{"compound": "FeCsS2", "space_group": "Imm2, no. 44", "system": "P_S defect (6-fold site), substituted fraction x = 1/16", "method": "r2SCAN", "substitution energy [eV]": 2.30}
{"compound": "L21 Ru2CrSi", "method": "PBEsol", "remark": "not the ground state", "lattice constant a [Å]": 5.855, "density [g/cm³]": 9.340, "mean distance to the nearest neighbour [Å]": 2.535, "shortest distance between two atoms [Å]": 2.535}